DFT results

compound & symmetry & theory & remark & result \\
\hline
K3BiO4 & P-1 & r2SCAN & - & band gap pressure coefficient 27.9 meV/GPa; computed dE_g/d ln V -1.00 eV; computed a_V (lowest direct gap) -0.85 eV; bulk modulus (K) 35.9 GPa \\
yttrium iron germanide (Y3Fe4Ge4) & C2/m & r2SCAN & - & Y-4d N(E_F) per eV per Y atom 0.46; Fe-3d N(E_F) per eV per Fe atom 0.68; Ge-4s N(E_F) per eV per Ge atom 0.009; Ge-4p N(E_F) per eV per Ge atom 0.14 \\
AuBr2Cs6H3 & C2/m & r2SCAN+rVV10 & - & effective mass of electrons 0.65 m0 \\
calcium indium fluoride (CaInF5) & C2/c & r2SCAN & - & electronic band gap at the r2SCAN level without SOC 5.95 eV \\
Ba2FH3 & Pmc21 & r2SCAN shifted to the HSE06 gap & - & absorption threshold for vertical transitions at α = 1 μm⁻¹ 4.81 eV; computed energy difference ΔE (absorption onset minus band gap) 0.14 eV; absorption threshold for vertical transitions at α = 10 μm⁻¹ 4.96 eV; direct absorption coefficient at 589 nm 0.00 per μm; ideal PCE at 0.5 μm absorber thickness (direct transitions only) 0.0 % \\
CuNiCoS4 & Imma & r2SCAN & - & Cu-3d N(E_F) per eV per Cu atom 0.27; Ni-3d N(E_F) per eV per Ni atom 0.42; Co-3d N(E_F) per eV per Co atom 0.12; S-3p N(E_F) per eV per S atom 0.31 \\
strontium rhodium oxide (Sr4RhO6) & R-3c & r2SCAN & - & average Bader charge of Sr 1.57 e; average Bader charge of Rh 1.45 e; average Bader charge of O -1.29 e \\
C22H15Cl2O6P & P1 & r2SCAN+rVV10 & - & H–O nearest-neighbor distance 1.01 Å; C–H nearest-neighbor distance 1.08 Å; C–O nearest-neighbor distance 1.21 Å; closest C–C contact distance 1.38 Å; P–O nearest-neighbor distance 1.75 Å; C–Cl nearest-neighbor distance 1.77 Å \\
GdCrBr6 & C2 & r2SCAN+U+rVV10 & - & Br 4p-band center vs. VBM (occupied states) -1.58 eV \\
BaCuSTe2Y & Cmcm & r2SCAN+rVV10 & - & modulus of rigidity (G) 32.1 GPa; modulus of elasticity in tension 79.6 GPa; Poisson's coefficient ν 0.24; D_calc 5.79 g/cc; bulk modulus (K) 50.8 GPa; universal anisotropy factor A_U 0.24 \\
NbRuPtCu intermetallic & Pmmm & r2SCAN & - & ρλ along the worst axis 26.2 ×10⁻¹⁶ Ω m² \\
C3H8NaO6P & P21/c & r2SCAN+rVV10 & - & modulus of rigidity (G) 12.7 GPa; modulus of elasticity in tension 32.2 GPa; Poisson's coefficient ν 0.27; D_calc 1.86 g/cc; bulk modulus (K) 22.2 GPa; universal anisotropy factor A_U 1.9 \\
calcium tungsten oxide (Ca2WO5) & P21/c & r2SCAN & - & effective mass m_n* for electrons 2° away from the a axis 1.3 m0; electron m* (∥ b) 7.6 m0; m_e* at 2° from the ab-plane normal 7.8 m0 \\
potassium cerium erbium sulfide (K3Ce2ErS6) & C2/m & HSE06 & 4f levels left out & computed minimum direct band gap 2.97 eV \\
lithium neptunium sulfide (Li3NpS4) & P2/c & r2SCAN shifted to the HSE06 gap & - & refractive index extrapolated to infinite wavelength 3.02; electronic dielectric constant 9.12; index of refraction n for 589 nm light 2.89; birefringence in the long-wavelength limit 0.819; refractive-index anisotropy at 589 nm 1.334; absorption threshold for vertical transitions at α = 1 μm⁻¹ 1.20 eV \\
calcium ruthenium germanide (CaRuGe2) & P21/m & r2SCAN & - & average Bader charge of Ca 1.40 e; average Bader charge of Ru -0.68 e; average Bader charge of Ge -0.36 e \\
Sr(OH)I·4H2O & P-1 & r2SCAN+rVV10 shifted to the HSE06 gap & - & absorption threshold for vertical transitions at α = 1 μm⁻¹ 4.70 eV; computed energy difference ΔE (absorption onset minus band gap) 0.09 eV; absorption threshold for vertical transitions at α = 10 μm⁻¹ 5.78 eV; direct absorption coefficient at 589 nm 0.00 per μm; ideal PCE at 0.5 μm absorber thickness (direct transitions only) 0.0 % \\
Cu4Ge2ScSi2Y2 & Immm & r2SCAN & - & average interband contribution to Im(ε) in the 800–2500 nm range 19 \\
lanthanum platinum arsenide (La2Pt8As) & Amm2 & r2SCAN & - & size of the As NMR quadrupolar coupling C_Q 44.9 MHz; highest nuclear quadrupole resonance frequency of arsenic 22.5 MHz \\
RbTlB2Br8 & R-3 & r2SCAN+rVV10 & - & Rb 4p PDOS per atom integrated over occupied states 6.0; Rb 4p-band center vs. VBM (occupied states) -9.48 eV; Tl 6s PDOS per atom integrated over occupied states 2.0; Tl 6s-band center vs. VBM (occupied states) -3.06 eV; Tl 6p PDOS per atom integrated over occupied states 0.7; B 2p PDOS per atom integrated over occupied states 2.2 \\
lithium platinum boride (LiPt3B) & P-62m & r2SCAN & - & ρλ along the worst axis 30.5 ×10⁻¹⁶ Ω m² \\
manganese iron germanide (MnFe2Ge3) & Cmmm & r2SCAN & - & mean Mn Bader volume 10.9 Å3; mean Fe Bader volume 11.4 Å3; mean Ge Bader volume 18.2 Å3 \\
CrP2RbS4Se3 & C2 & r2SCAN+rVV10 & - & electron effective mass for density of states calculations 6.3 m0; electron effective density of states (Nc) at 300 K 3.9e+20 cm^-3; energy separation to the next conduction band of the same spin 0.00 eV; effective mass of a hole (m*_h) 3.1 m0; m_h* (DOS) 4.7 m0; effective density of states for holes at T = 300 K 2.6e+20 cm^-3 \\
Au4GeSb3Sr2 & P-4m2 & r2SCAN+rVV10 & - & absorption cross section per unit volume of a small sphere in water from 400 to 700 nm 17 μm²/μm³; absorption cross section per unit volume of a small sphere in water from 700 to 1350 nm 8.0 μm²/μm³ \\
lithium erbium tetraphosphate & C2/c & r2SCAN & - & average Bader charge of Li 0.91 e; average Bader charge of Er 2.38 e; average Bader charge of P 3.89 e; average Bader charge of O -1.57 e \\
EuGeLi2O4 & I-42m & r2SCAN & - & magnetization M 0.88 μB per atom \\
Zr2Fe3Ga intermetallic & P63/mmc & r2SCAN & - & modulus of rigidity (G) 75.8 GPa; modulus of elasticity in tension 191 GPa; Poisson's coefficient ν 0.26; D_calc 7.65 g/cc; bulk modulus (K) 134 GPa; universal anisotropy factor A_U 0.27 \\
barium yttrium tungsten oxide (Ba2YWO6) & C2/m & r2SCAN+U & - & V_zz(Ba) 2.59 ×10²¹ V/m²; (V_xx − V_yy)/V_zz at the Ba site 0.80; size of the Ba NMR quadrupolar coupling C_Q 14.8 MHz; highest nuclear quadrupole resonance frequency of barium 8.13 MHz; V_zz(Y) 2.84 ×10²¹ V/m²; (V_xx − V_yy)/V_zz at the Y site 0.05 \\
calcium magnesium platinum germanide (CaMgPt2Ge2) & P-3m1 & r2SCAN & - & wavelength of the dip in reflectivity 440 nm; dip reflectivity R_dip 36 % \\
platinum gold fluoride (PtAuF6) & C2/c & r2SCAN & - & Pt 5d PDOS per atom integrated over occupied states 7.4; Pt 5d-band center vs. VBM (occupied states) -3.66 eV; Au 5d PDOS per atom integrated over occupied states 9.2; Au 5d-band center vs. VBM (occupied states) -2.21 eV; F 2p PDOS per atom integrated over occupied states 5.5; F 2p-band center vs. VBM (occupied states) -4.02 eV \\
Mg2TaMoO6 & P21/m & r2SCAN+U & - & elastic constant C46 -4.4 GPa \\
Sc2MnNi9 intermetallic & P4/mmm & r2SCAN & - & Sc 3d PDOS per atom integrated over occupied states 2.1; centroid of the occupied Sc 3d PDOS (E_F = 0) -2.59 eV; Mn 3d PDOS per atom integrated over occupied states 5.7; centroid of the occupied Mn 3d PDOS (E_F = 0) -2.56 eV; Ni 3d PDOS per atom integrated over occupied states 8.8; centroid of the occupied Ni 3d PDOS (E_F = 0) -1.98 eV \\